First-principles data

We ran r2SCAN+U on Ba3CrO5 in I4/mcm and found that its computed minimum direct band gap is 1.78 eV.